Simulation summary

| Formula | Case | Functional | Remark | E_B(Ti 2p3/2) (E_F = 0, calibrated to one experimental line) [eV] |
|---|---|---|---|---|
| clean (001)-oriented C54 TiSi₂ surface | surface Ti atom (bonded to 8 Si, and to Cl of the adsorbate; level with the adsorbate-free surface's top heavy atom; one of 2 alike) beside reacted TiCl4 (split into Cl3Ti (on Si and Ti) and Cl (on Ti)), adsorbate coverage of 0.64 per nm² | RPBE ΔSCF on r²SCAN+rVV10 geometries | its lab check passed, but had no case like this; the thin slab distorts; the surface is metastable, as it has a lower form; its calibration, in a metal, may not carry over; other products may be lower | 454.05 |